DFT results

DFT-r2SCAN gives KCr5S8 (space group C2/m) a formation energy from the elements of -1.15 eV per atom. DFT-r2SCAN predicts that Na3TcO5 (space group R-3m, #166) has a formation energy from the elements of -1.63 eV per atom. As measured, LaBi (NaCl type, Fm-3m) has a formation enthalpy of -53 kcal/mol. DFT-r2SCAN predicts that NaCl-type LaBi (NM calculation) has a formation energy from the elements of -1.31 eV per atom. r²SCAN+rVV10 predicts that CaCdI4 (space group Cm, #8) has an atomic volume of 47.3 Å^3/atom. G₀W₀@r²SCAN gives Zr3N2Se2Br2 (space group P-3m1) (start: r²SCAN) a smallest direct energy gap from single-shot GW with r²SCAN orbitals and eigenvalues of 2.08 eV and an energy difference between the lowest direct and fundamental quasiparticle gaps (G₀W₀, r²SCAN starting point) of 0.95 eV. DFT-HSE06 predicts that Y3RuI3 (space group P21/m, #11) has a computed Eg (direct) of 0.19 eV. DFT-r2SCAN gives U2BN (space group R-3m, #166) an atomic volume of 14.0 Å^3/atom. DFT-r2SCAN predicts that Cu2MgSiS4 (space group Pmn21) has a ν of the most intense IR absorption of 516 cm^-1, a band strength A of the most intense infrared absorption of 545 km/mol per formula unit, a volume-normalised total infrared band strength of 16.67 km/mol per Å³, a fraction of the total IR intensity in the strongest line of 22 % and a highest Γ-point phonon frequency without LO–TO splitting of 516 cm^-1. DFT-PBE predicts that CaHfAu2Ge2 (space group P-4m2) has a mass density of 9.52 g/cm³, a decomposition energy (negative if stable) of 137 meV atom⁻¹, an atomization energy per atom of 4.13 eV per atom and a Fermi-level density of states of 0.004 per eV per atom. Measurements on Cs2TlAgCl6 (Fm-3m) find a band gap of 1.96 eV (double perovskite, direct, parity-forbidden transition). DFT-HSE06 gives double perovskite Cs2TlAgCl6 a computed Eg (direct) of 0.74 eV. GW (G₀W₀@r²SCAN) gives LaAsOSe2 (space group P21/m, #11) a computed energy band gap of 0.64 eV. DFT-PBE predicts that MgZrBi (space group P4/nmm) has a mass density of 7.24 g/cm³, a decomposition energy (negative if stable) of -106 meV atom⁻¹, an atomization energy per atom of 3.78 eV per atom and a Fermi-level density of states of 0.27 per eV per atom.